First-principles data

formula, symmetry, case, functional, remark, result
PSi, C2/m, "sheet, 3 layers", rVV10, -, mean NN distance 2.292 Å; thickness t measured between outermost atomic centres 18.33 Å; mean interlayer distance 6.811 Å
Ge3NiPt2Ti3(100) surface, I-4m2, 4.1 Å film, DFT (PBE), -, mean NN distance 2.461 Å; film thickness t from the outermost nuclear positions 2.999 Å; minimum nearest-neighbour distance 2.269 Å
IrSn2(111) surface, Fm-3m, 14.7 Å film, DFT (PBEsol), -, mean NN distance 2.728 Å; film thickness t from the outermost nuclear positions 12.76 Å; minimum nearest-neighbour distance 2.697 Å
O4ScTa(001) surface, C2/m, 19.5 Å film, DFT (PBEsol), -, mean NN distance 1.932 Å; film thickness t from the outermost nuclear positions 17.86 Å; minimum nearest-neighbour distance 1.816 Å
ordered Ta0.5Nb0.5N(11-20) surface, P-6m2, 7.4 Å film, DFT (PBE), -, mean NN distance 2.147 Å; film thickness t from the outermost nuclear positions 5.739 Å; minimum nearest-neighbour distance 2.049 Å
Heusler Fe2MnSi(110) surface, -, 7.8 Å film, DFT (PBEsol), doubtful, mean NN distance 2.357 Å; film thickness t from the outermost nuclear positions 6.036 Å; minimum nearest-neighbour distance 2.302 Å
MoO3-II, P21/m, "sheet, 3 layers", r²SCAN+rVV10, -, mean NN distance 1.755 Å; thickness t measured between outermost atomic centres 20.05 Å; mean interlayer distance 6.911 Å
CGeSi2(11-20) surface, P3m1, 5.1 Å film, DFT (PBEsol), -, mean NN distance 2.061 Å; film thickness t from the outermost nuclear positions 4.611 Å; minimum nearest-neighbour distance 1.793 Å
WMo2Si6, -, "(001) film, about 10 Å thick ({100} on the underlying tetragonal axes), with Ti for the outermost Mo", DFT (PBEsol), -, mean NN distance 2.574 Å; thickness t measured between outermost atomic centres 8.023 Å; first-neighbor distance from a substitutional site to the film's host atoms 2.599 Å
c-BN(110) surface, -, 7.6 Å film, DFT (PBEsol), -, mean NN distance 1.510 Å; film thickness t from the outermost nuclear positions 6.369 Å; minimum nearest-neighbour distance 1.454 Å
FeNi3(100) surface, I4/mmm, 5.2 Å film, DFT (PBEsol), -, mean NN distance 2.423 Å; film thickness t from the outermost nuclear positions 3.470 Å; minimum nearest-neighbour distance 2.417 Å
ordered Hf0.5Ti0.5N(11-20) surface, P-6m2, 7.6 Å film, DFT (PBEsol), -, mean NN distance 2.063 Å; film thickness t from the outermost nuclear positions 6.085 Å; minimum nearest-neighbour distance 1.953 Å
GaIn2N4Y(010) surface, Cm, 3.6 Å film, r2SCAN meta-GGA, -, mean NN distance 1.954 Å; film thickness t from the outermost nuclear positions 3.083 Å; minimum nearest-neighbour distance 1.828 Å
ordered Sn0.5Ge0.5O2(001) surface, P21/c, 7.6 Å film, DFT (PBEsol), -, mean NN distance 1.873 Å; film thickness t from the outermost nuclear positions 6.814 Å; minimum nearest-neighbour distance 1.770 Å
IrO4Ti(010) surface, Cmmm, 6.5 Å film, DFT (PBE), -, mean NN distance 1.915 Å; film thickness t from the outermost nuclear positions 5.952 Å; minimum nearest-neighbour distance 1.816 Å
B2 CoAl, Pm-3m, "(110) surface, 4.0 Å film", DFT (PBE), -, mean NN distance 2.472 Å; film thickness t from the outermost nuclear positions 2.184 Å; minimum nearest-neighbour distance 2.472 Å